DFT results

When gaseous VCp2⁺ (triplet, cation of: bis(cyclopentadienyl)vanadium) is calculated with ωB97M-V//ωB97X-D3(BJ) (remark: the singlet is spin-contaminated, so the true gap is probably about twice this), the singlet energy relative to the triplet (without ZPE) is 0.43 eV. When the decomposition of surface-bound SiHCl to surface-bound SiCl and hydrogen adatom on Ni(111) is calculated with RPBE//rev-vdW-DF2 (remark: the saddle is mainly another motion than the bond's breaking; the top lies below the separated reactants or products), the activation energy (Ea) relative to the adsorbed reactant state is -0.06 eV. When the reaction Si-O + NH3 → Si-NH2 + H-O of one molecule with one Si-O bond in phosphosilicate glass with one P to eight Si (modelled as Si32P4O74) (at one 1.65 Å bond picked for a low transition state, with the attacked Si bonded to 4 O, and the leaving O to 1 P and 1 Si at an angle of 153° to the bond) is calculated with rev-vdW-DF2 on r²SCAN+rVV10 geometries (remark: not checked against measurements; the glass is a bond-switching model), the pre-reactive complex energy relative to the separated reactants (free molecule and empty glass) is -0.57 eV. When an H atom (neighbours In at 1.88 Å (which has 5 O), In at 2.05 Å (5 O); nearest O at 2.49 and 2.51 Å) at interstitial H (charge -1; as H on metal; nearest metals In at 1.9 Å, In at 2.1 Å, In at 2.8 Å, In at 2.8 Å and Zn at 2.9 Å) in reduced-density amorphous InGaZnO4 (ρ = 4.75 g cm⁻³) is calculated with LAK on r²SCAN geometries (remark: such values missed their lab check, which had only other elements; a learned potential made the glass; the structure isn't a minimum in HSE06; usually not the lowest form at this charge), the ²H quadrupole coupling constant C_Q is 0.038 MHz and the asymmetry parameter of the nuclear quadrupole interaction is 0.79. When the second transition state in the aqueous cleavage of the Ge-O bond of Ge(OH)3-OH by HF2⁻ (3 further explicit waters, etchant at 1 mol/L, associative path; at this point: 2 H transfers) is calculated with B3LYP-D4/C-PCM, the Ge–O_LG distance (LG: leaving group) is 1.893 Å and the magnitude of the unstable-mode frequency is 679 cm-1. When the gas-phase dissociative ionization e⁻ + GeH2(C2H4) → GeH2⁺ (as loosely held pieces) + C2H4 + 2 e⁻ is calculated with B2GP-PLYP-D3(BJ)//ωB97X-D3(BJ) (remark: not checked against measurements), the reaction threshold energy from thermochemistry at 0 K is 9.52 eV. We ran scalar-relativistic r²SCAN on an isolated neutral Mn–Ba atom pair (lowest electronic state found, classical scattering by the repulsive part of the potential, Ba striking Mn at rest, by laboratory energy) (remark: not checked against measurements) and found that its nuclear stopping cross section at 350 eV is 614 eV Å², its nuclear stopping cross section at 1050 eV is 1170 eV Å², its nuclear stopping cross section at 3500 eV is 2150 eV Å² and its nuclear stopping cross section at 10499 eV is 3400 eV Å². When Ag solute at the Σ13 (510)/[001] symmetrical tilt grain boundary of bcc Mo (most stable site, one solute atom per 0.76 nm²) is calculated with DFT (r2SCAN), the r_min(Ag–Mo) measured from the solute is 2.93 Å, the Q_Bader(Ag solute) is -0.47 e and the volume of the Voronoi polyhedron around the Ag solute is 19.7 Å³. We ran ωB97M-V//ωB97X-D3(BJ) on the gas-phase dissociative electron attachment e⁻ + CH2=C=O → CHCO⁻ + H (parent molecule: ketene) (remark: not checked against measurements) and found that its reaction threshold energy from thermochemistry at 0 K is 2.29 eV. We ran scalar-relativistic r²SCAN on an isolated neutral Si–Ta atom pair (lowest electronic state found, spin-unrestricted) and found that its N↑ − N↓ at 0.25 Å separation is 1, its N↑ − N↓ at 0.3 Å separation is 1, its N↑ − N↓ at 0.35 Å separation is 1, its N↑ − N↓ at 0.4 Å separation is 1, its N↑ − N↓ at 0.45 Å separation is 1 and its N↑ − N↓ at 0.5 Å separation is 1. We ran ωB97M-V//ωB97X-D3(BJ) on gaseous SnMeI (name: iodo(methyl)tin) and found that its ΔE for cation relaxation from the neutral equilibrium structure is -0.23 eV and its change in anion energy upon geometry optimization from the neutral structure is -0.19 eV. When H⁻ formation from gas-phase RhH(CO)⁻ by neutral loss of Rh(CO) is calculated with ωB97M-V//ωB97X-D3(BJ) (remark: not checked against measurements), the ΔE of dissociation at 0 K is 3.14 eV. We ran rev-vdW-DF2 on r²SCAN+rVV10 geometries on one Ru atom on free-standing monolayer 1H-WSe2 with a vacancy of one W and three of its Se neighbours (cut from the upper face) (remark: the same calculation in r2SCAN+rVV10 missed its lab check) and found that its binding strength at the deepest site, measured from the isolated atom (positive if bound) is 7.47 eV, its transition-state energy for penetration relative to the free atom is -6.29 eV, its energy at the most stable site relative to an adatom on the pristine sheet is -4.96 eV and its ETS for penetration vs. adatom on the pristine sheet is -3.78 eV. When one impact of a neutral 6.8 eV Xe atom on pristine Pt(111) (incident at 45° from the normal, on a line that passes 0.92 Å from Pt at the top and 1.05 Å from Pt at the top, slab at 0 K, depths below the host's highest atom, negative above it) is calculated with r²SCAN molecular dynamics (remark: one trajectory, not a mean), the projectile depth at 123.1 fs is -1.95 Å, the projectile depth at 140.4 fs is -2.03 Å, the projectile depth at 199.7 fs is -2.86 Å, the projectile depth at 228.5 fs is -3.31 Å, the projectile depth at 257.2 fs is -3.76 Å and the projectile depth at 315.1 fs is -4.65 Å. When free-standing monolayer phosphorene with an O adatom is calculated with hybrid DFT (HSE06), the most stable charge state for EF at midgap is 0.00 e and the one and only stable charge state is 0.00 e. When CO adsorbed on Ru(0001) precovered with 4.9 I per nm² (1.02 nm² cell) is calculated with RPBE//rev-vdW-DF2 (remark: the same calculation in rev-vdW-DF2 missed its lab check on clean surfaces), the E_ads (negative if bound) is -1.43 eV and the change in adsorption energy relative to the clean surface (positive = weaker binding) is 0.22 eV.